With r2SCAN+rVV10, we obtain for Ag2Sb2MnSe6 [#5] (C2 order with 44% unlike pairs) (remark: doubtful: it includes the strain energy of another functional's geometry) a formation energy of -0.3 eV/atom.